DFT results

Au12Pd3V (P4/mmm, no. 123), Zn atom occupying a Pd lattice site (Zn(Pd)) (site 2 of 2), 1 of 6 replaced | DFT-PBEsol | density of states within about 0.4 eV of the Fermi level: 0.533 states/eV per atom | spin polarisation near the Fermi level: 28.08 % | net spin moment of the cell: 5.692 μB | largest spin moment on one atom: 2.343 μB
Pd3PtSr2 (R-3m, no. 166) | DFT-HSE06 | density of states within about 0.4 eV of the Fermi level: 0.283 states/eV per atom
NbSe8TaW2 (P3m1, no. 156) | DFT-PBEsol | density of states within about 0.4 eV of the Fermi level: 0.382 states/eV per atom
B2NiTi2 (P4/mbm, no. 127), Fe atom occupying a Ni lattice site (Fe(Ni)), 1 of 8 replaced | HISS | density of states within about 0.4 eV of the Fermi level: 0.299 states/eV per atom
Ge2Ru2Y (I4/mmm, no. 139), Sb atom occupying a Ge lattice site (Sb(Ge)), 1 of 10 replaced | DFT-HSE06 | density of states within about 0.4 eV of the Fermi level: 0.352 states/eV per atom
CGaNbTi (P-3m1, no. 164), neutral Nb antisite on the Ga site (Nb(Ga)), 32-atom host supercell | DFT-r2SCAN | density of states within about 0.4 eV of the Fermi level: 0.427 states/eV per atom
Ir4La3P4 (Immm, no. 71), neutral N interstitial (N(i)), 33-atom host supercell | r2SCAN+SOC | density of states within about 0.4 eV of the Fermi level: 0.370 states/eV per atom
CaRh2Ge2 (I4/mmm), neutral Ge interstitial, 25-atom cell | HISS | density of states within about 0.4 eV of the Fermi level: 0.295 states/eV per atom
In2La2OSc2 (I4/mmm, no. 139) | DFT-HSE06 (remark: doubtful: the average over energy may be far from the value at the Fermi level itself, and can even change the other way) | density of states within about 0.4 eV of the Fermi level: 0.345 states/eV per atom
Pt3Ta2Ti3 (Cmmm, no. 65) | DFT-r2SCAN | density of states within about 0.4 eV of the Fermi level: 0.941 states/eV per atom | energy of mixing from Ta5Pt3 and Ti5Pt3 in the Cmmm structure: 12.09 meV/atom
Al2Au3NiZr2 (P3m1, no. 156), Ti atom occupying a Zr lattice site (Ti(Zr)) (next to 6 Al, 7 Au and 1 Ni), 12.5% Ti-doped | HSE03 | density of states within about 0.4 eV of the Fermi level: 0.399 states/eV per atom
V3Cr4 (R3m), Ta substituting for V (site 1 of 3), 1 in 12 | DFT-PBEsol | density of states within about 0.4 eV of the Fermi level: 0.826 states/eV per atom